Task: estimate the r2SCAN meta-GGA result for Mg4In4Sn (space group I4/mmm).
Answer: ε′(633 nm) -34 and imaginary permittivity ε″ at 633 nm 26